Calculated properties

Calculations on gaseous AuBr3⁺ (doublet, rearranged, cation of: gold tribromide) with ωB97X-D3(BJ) yield an Au-Br distance (min.) of 2.350 Å.
Calculations on Fe [Im-3m] (in shear on (112) along [-1-11], other stresses relaxed) with DFT (PBEsol) yield a total magnetic moment per 1-atom cell at 17.5% shear strain of 2.18 Bohr magnetons, a total magnetic moment per 1-atom cell at 19% shear strain of 2.18 Bohr magnetons, a total magnetic moment per 1-atom cell at 21% shear strain of 2.19 Bohr magnetons and a total magnetic moment per 1-atom cell at 24.5% shear strain of 2.21 Bohr magnetons.